Computed values

Formula & Space group & Case & Method & Remark & Result \\
\hline
Mn2TiSe4 & Cm & (010) surface, 8.7 Å film & r²SCAN+rVV10 & doubtful: it includes the strain energy of another functional's geometry & surface energy per unit area 0.62 J/m² \\
Ta13W3 & Amm2 & - & r²SCAN & - & DOS within ~0.4 eV of EF 1.095 states/eV per atom \\